First-principles data

Crystal	Case	Method	Remark	Quadrupole coupling C_Q of ¹⁷O [MHz]	Field-gradient asymmetry η
InGaZnO4 (amorphous)	O atom (bonded to 1 In, 1 Ga and 1 Zn; 3.03 Å from the defect) at an O vacancy (charge 0; the missing O was bonded to 1 In and 3 Zn; nearest metals Zn at 1.6 Å, Zn at 1.8 Å, In at 1.9 Å, Zn at 2.5 Å and Ga at 3.3 Å)	r2SCAN	such values missed their lab check; a learned potential made the glass	4.76	0.43